Simulation summary

Ti3Ru4Ni2Al3 (P-3m1), P-3m1 order with 33% unlike pairs | r2SCAN | ρ_calc: 7.657 g/cm³ | mean nearest-neighbour distance: 2.561 Å | cell length a: 4.241 Å | c-axis lattice parameter: 10.39 Å
ZrTi2WC4 (C2/m) | r2SCAN | ρ_calc: 8.025 g/cm³ | mean nearest-neighbour distance: 2.175 Å | cell length a: 10.35 Å | b-axis lattice constant: 3.132 Å | c-axis lattice parameter: 5.435 Å | lattice parameter β (conventional cell): 100.3 degrees
LaNiRuSi2 (P4/nmm) | r2SCAN | ρ_calc: 6.986 g/cm³ | mean nearest-neighbour distance: 2.537 Å | cell length a: 4.177 Å | c-axis lattice parameter: 9.666 Å | first-shell ⟨d⟩ at the Si site: 2.400 Å
CaGa2Te4 (P-42m) | r2SCAN | ρ_calc: 4.429 g/cm³ | mean nearest-neighbour distance: 2.707 Å | cell length a: 5.986 Å | c-axis lattice parameter: 7.220 Å | average distance from the Ca site to its 4 nearest neighbors: 3.049 Å
WMoRu5Ir (C2) | r2SCAN | ρ_calc: 14.42 g/cm³ | mean nearest-neighbour distance: 2.676 Å | cell length a: 10.26 Å | b-axis lattice constant: 9.476 Å | c-axis lattice parameter: 6.984 Å | lattice parameter β (conventional cell): 96.20 degrees
VMo2NbS8 (P2/m) | r2SCAN | ρ_calc: 4.632 g/cm³ | mean nearest-neighbour distance: 2.381 Å | cell length a: 6.039 Å | b-axis lattice constant: 3.245 Å | c-axis lattice parameter: 10.84 Å | lattice parameter β (conventional cell): 90.61 degrees
Na3BrI2 (P1), Cm order with 56% unlike pairs | PBEsol | ρ_calc: 2.755 g/cm³ | mean nearest-neighbour distance: 2.901 Å
ScAl2GaN4 (Cmmm) | HSE06 | ρ_calc: 4.981 g/cm³ | mean nearest-neighbour distance: 2.084 Å | cell length a: 5.946 Å | b-axis lattice constant: 8.406 Å | c-axis lattice parameter: 2.997 Å | average distance from the Al site to its 6 nearest neighbors: 2.108 Å